DFT results

Q: What does MGGAC give for NiCuBaF$_6$ (space group C2)?
A: The max. atomic spin moment m$_s$ is 1.792 μ_B.